Calculated properties

| formula | symmetry | functional | high-frequency dielectric constant | lowest optical phonon frequency ω_opt(Γ) [cm⁻¹] | highest phonon frequency at Γ with the non-analytical term correction [cm⁻¹] | mean infrared-active phonon frequency [cm⁻¹] |
|---|---|---|---|---|---|---|
| Cs5Pb3F11 | No. 46 | r2SCAN meta-GGA | 2.57 | 16 | 408 | 79 |